The reaction HfCl4 → HfCl3* + Cl* at a full inhibitor layer of isopropanol (bound by iPrOH → C3H7O* + ½ H2; 3.8 per nm²) on clean (0001) facet of Ru (1.57 nm² of surface per supercell) was studied in optB88-vdW//r2SCAN+rVV10 (remark: not checked against measurements; the inhibitors move aside, over an unknown barrier; the top may be a constrained point on the way into the layer), where its apparent barrier (transition state vs. separated reactants) equals -0.13 eV and its increase in TS energy caused by the inhibitor, relative to the uninhibited surface, each at its best site equals 2.11 eV.

Within rev-vdW-DF2//r2SCAN+rVV10, the reaction Mo(cht)(CO)3 → Mo(cht)(CO)2* + CO* (Mo(cht)(CO)3 = tricarbonyl(cycloheptatriene)molybdenum) at a full inhibitor layer of butanethiol (bound by BuSH → C4H9S* + ½ H2; 5.6 per nm²) on bare TiN(100) slab (1.78 nm² of surface per supercell) (remark: not checked against measurements; from a constrained structure, not a true saddle; its electronic state is in doubt; the reference layer relaxed to a lower form) is found to have an apparent barrier (transition state vs. separated reactants) of 7.00 eV, an E_TS − E_IS, with the adsorbed state as initial state (IS) of 7.39 eV and an increase in TS energy caused by the inhibitor, relative to the uninhibited surface, each at its best site of 7.58 eV.

Within optB88-vdW//r2SCAN+rVV10, the reaction [C5H7O2]* + Mo(NMe2)4 → NMe2* + [C5H7O2]Mo(NMe2)3* (Mo(NMe2)4 = tetrakis(dimethylamido)molybdenum) at a full inhibitor layer of acetylacetone (enol) (bound by Hacac → C5H7O2* + ½ H2; 3.3 per nm²) on clean (110) facet of Mo (1.54 nm² of surface per supercell) (remark: not checked against measurements; from a constrained structure, not a true saddle) is found to have an apparent barrier (transition state vs. separated reactants) of 3.84 eV and an E_TS − E_IS, with the adsorbed state as initial state (IS) of 4.74 eV.

The reaction AlMe3 → C3H8Al* + H* (by C-H scission; AlMe3 = trimethylaluminium) at a full inhibitor layer of butanethiol (bound by BuSH → C4H9S* + ½ H2; 6.1 per nm²), less one molecule per cell, on clean (111) facet of Cu (1.48 nm² of surface per supercell) was studied in optB88-vdW//r2SCAN+rVV10 (remark: not checked against measurements; an unconfirmed saddle), where its apparent barrier (transition state vs. separated reactants) equals 0.77 eV, its E_TS − E_IS, with the adsorbed state as initial state (IS) equals 1.35 eV and its increase in TS energy caused by the inhibitor, relative to the uninhibited surface, each at its best site equals 0.35 eV.

The reaction Mo(C6H6)2 → C12H11Mo* + H* (by C-H scission) at a full inhibitor layer of acetylacetone (enol) (bound by Hacac → C5H7O2* + ½ H2; 2.7 per nm²), less one molecule per cell, on bare W(110) (1.48 nm² cell) was studied in r2SCAN+rVV10 (remark: not checked against measurements; a spectator ligand has slipped on or left its metal; a structure isn't fully relaxed; other bonds change too), where its apparent barrier (transition state vs. separated reactants) equals -1.48 eV, its increase in TS energy caused by the inhibitor, relative to the uninhibited surface, each at its best site equals 2.36 eV and its ΔE, separated reactants → adsorbed products equals -2.51 eV.

The reaction O-H* + MoCl5 → O-MoCl4* + HCl on (101) face of α-cristobalite (SiO2) bearing 4.9 single silanol groups per square nanometer (1.63 nm² of surface per supercell) was studied in r2SCAN+rVV10 (remark: this method missed its lab check on barriers; a higher saddle may lie on the way), where its apparent barrier (transition state vs. separated reactants) equals -0.99 eV.

Within ωB97M-V//r2SCAN+rVV10, the reaction Ru(tmm)(CO)3 → Ru(tmm)(CO)2* + CO (Ru(tmm)(CO)3 = tricarbonyl(trimethylenemethane)ruthenium) at a full inhibitor layer of CF3COOH (bound by CF3COOH + NH2* → C2O2F3* + NH3; 3.4 per nm²), less one molecule per cell, on amorphous Si3N4 with surface densities of 4.3 NH2 and 4.3 NH per nm² (1.16 nm² of surface per supercell) (remark: not checked against measurements; an unconfirmed saddle; its edge-sharing tetrahedra may be unusually reactive; one patch of a glass that a learned potential made; the slab has a lower form) is found to have an apparent barrier (transition state vs. separated reactants) of 0.91 eV, an E_TS − E_IS, with the adsorbed state as initial state (IS) of 1.69 eV and an increase in TS energy caused by the inhibitor, relative to the uninhibited surface, each at its best site of 0.06 eV.

The reaction P=O + HF → P(F)-OH of one molecule with one P=O bond in Si32P4O74 model of phosphosilicate glass with one phosphorus atom per eight silicon atoms (at one 1.46 Å bond picked as typical, with the attacked P bonded to 4 O, and the double bond's O to 1 P) was studied in r2SCAN on r2SCAN+rVV10 geometries (remark: barely checked against measurements; the glass is a bond-switching model; probably about 0.2 eV too low, to judge by coupled cluster on molecules), where its relative TS energy ΔE_TS (w.r.t. the gas-phase reactant and guest-free glass) equals 0.68 eV and its energy barrier relative to the most stable pre-reaction complex at the bond equals 1.17 eV.

The reaction Ti-O + H2 → Ti-H + H-O of one molecule with one Ti-O bond in a-TiO2 (for cleavage of one 1.83 Å bond selected for a low transition-state energy, where the attacked Ti has 6 O neighbors and the departing O has 2 Ti neighbors, with an Ti–O–Ti angle of 146°) was studied in r2SCAN on r2SCAN+rVV10 geometries (remark: barely checked against measurements; a learned potential made the glass; other bonds change too; probably about 0.2 eV too low, to judge by coupled cluster on molecules; the search is unsure in glasses with a metal; reducing the cations instead may be far more favourable; the attacked bond doesn't fully break; a higher saddle may lie on the way), where its relative TS energy ΔE_TS (w.r.t. the gas-phase reactant and guest-free glass) equals 1.30 eV and its energy barrier relative to the most stable pre-reaction complex at the bond equals 0.87 eV.

Within rev-vdW-DF2 on r2SCAN+rVV10 geometries, the reaction Ta-O + H2O → Ta-OH + H-O of one molecule with one Ta-O bond in a-Ta2O5 (scission of a representative 2.05 Å bond, with 6 O around the attacked tantalum and 3 Ta around the leaving oxygen, whose other bonds lie 108° and 124° from it) (remark: barely checked against measurements; a learned potential made the glass; other bonds change too; probably about 0.2 eV too low, to judge by coupled cluster on molecules; the search is unsure in glasses with a metal; the attacked bond doesn't fully break; a higher saddle may lie on the way) is found to have a relative TS energy ΔE_TS (w.r.t. the gas-phase reactant and guest-free glass) of 1.18 eV and an energy barrier relative to the most stable pre-reaction complex at the bond of 0.87 eV.

The reaction O-H* + MoF6 → O-MoF5* + HF at a full inhibitor layer of acetic acid (bound by AcOH + OH* → C2H3O2* + H2O; 5.4 per nm²) on amorphous Al2O3 with 7.2 OH/nm² (1.11 nm² of surface per supercell) was studied in rev-vdW-DF2//r2SCAN+rVV10 (remark: not checked against measurements; from a constrained structure, not a true saddle; its electronic state is in doubt; one patch of a glass that a learned potential made; the constraint may raise the top; the reference layer relaxed to a lower form; the slab has a lower form; the true top may be higher), where its apparent barrier (transition state vs. separated reactants) equals 2.60 eV, its E_TS − E_IS, with the adsorbed state as initial state (IS) equals 2.85 eV and its increase in TS energy caused by the inhibitor, relative to the uninhibited surface, each at its best site equals 3.44 eV.

Within optB88-vdW//r2SCAN+rVV10, the reaction HfCl4 → HfCl2* + Cl* + Cl* (in which further bonds part too) on bare Ta(110) (1.23 nm² cell) (remark: r2SCAN+rVV10 missed its lab check on barriers; a higher saddle may lie on the way) is found to have an apparent barrier (transition state vs. separated reactants) of -2.76 eV and a greatest barrier out of a local minimum on the reaction path of 0.04 eV.

The reaction O-H* + Ru(EtCp)2 → O-Ru(EtCp)* + EtCpH (Ru(EtCp)2 = bis(ethylcyclopentadienyl)ruthenium) at a full inhibitor layer of bis(dimethylamino)dimethylsilane (bound by SiMe2(NMe2)2 + 2 H* → SiC4H13N* + C2H7N; 2.0 per nm²), less one molecule per cell, on amorphous WO3 with 4.1 OH per nm² (a model of tungsten's native oxide) (1.46 nm² cell) was studied in rev-vdW-DF2//r2SCAN+rVV10 (remark: not checked against measurements; from a constrained structure, not a true saddle; one patch of a glass that a learned potential made), where its apparent barrier (transition state vs. separated reactants) equals 0.96 eV, its E_TS − E_IS, with the adsorbed state as initial state (IS) equals 1.97 eV and its increase in TS energy caused by the inhibitor, relative to the uninhibited surface, each at its best site equals 0.96 eV.

Within PBE0-D3(BJ) on r2SCAN+rVV10 geometries, the reaction Si-O + NH3 → Si-NH2 + H-O of one molecule with one Si-O bond in amorphous Si42C10O64 cell representing H-free SiOC with 9 at.% C (scission of a representative 1.66 Å bond, with 3 O and 1 C around the attacked silicon and 2 Si subtending 129° at the leaving oxygen) (remark: barely checked against measurements; the glass is a bond-switching model; probably about 0.2 eV too low, to judge by coupled cluster on molecules) is found to have a relative TS energy ΔE_TS (w.r.t. the gas-phase reactant and guest-free glass) of 1.31 eV.

The reaction Ru(tmm)(CO)3 → Ru(tmm)(CO)2* + CO (Ru(tmm)(CO)3 = tricarbonyl(trimethylenemethane)ruthenium) at a full inhibitor layer of butylphosphonic acid (bound by BuPO3H2 + OH* → PC4H10O3* + H2O; 4.5 per nm²), less one molecule per cell, on hydroxylated (-111) surface of monoclinic ZrO2, with 4.5 bridging OH groups per nm² (1.33 nm² of surface per supercell) was studied in ωB97M-V//r2SCAN+rVV10 (remark: not checked against measurements; a surface atom is drawn up, over an unknown barrier; from a constrained structure, not a true saddle; the reference layer relaxed to a lower form), where its apparent barrier (transition state vs. separated reactants) equals 5.53 eV, its E_TS − E_IS, with the adsorbed state as initial state (IS) equals 6.19 eV and its increase in TS energy caused by the inhibitor, relative to the uninhibited surface, each at its best site equals 4.84 eV.

The reaction O-H* + Hf(NEtMe)4 → O-Hf(NEtMe)3* + HNEtMe (Hf(NEtMe)4 = tetrakis(ethylmethylamido)hafnium) at a full inhibitor layer of trimethoxy(propyl)silane (bound by Si(nPr)(OMe)3 + H* → SiC5H13O2* + CH4O; 2.5 per nm²) on amorphous HfO2 with 6.7 OH/nm² (1.19 nm² of surface per supercell) was studied in ωB97M-V//r2SCAN+rVV10 (remark: not checked against measurements; from a constrained structure, not a true saddle; one patch of a glass that a learned potential made), where its apparent barrier (transition state vs. separated reactants) equals 2.68 eV, its E_TS − E_IS, with the adsorbed state as initial state (IS) equals 3.53 eV and its increase in TS energy caused by the inhibitor, relative to the uninhibited surface, each at its best site equals 4.93 eV.

Within r2SCAN on r2SCAN+rVV10 geometries, the reaction Si-O + NH3 → Si-NH2 + H-O of one molecule with one Si-O bond in fluorosilicate glass (SiOF) with 7% F (modelled as Si36F8O68) (at one 1.62 Å bond picked as typical, with the attacked Si bonded to 4 O, and the leaving O to 2 Si at an angle of 142° to the bond) (remark: barely checked against measurements; the glass is a bond-switching model; probably about 0.2 eV too low, to judge by coupled cluster on molecules) is found to have a relative TS energy ΔE_TS (w.r.t. the gas-phase reactant and guest-free glass) of 1.73 eV.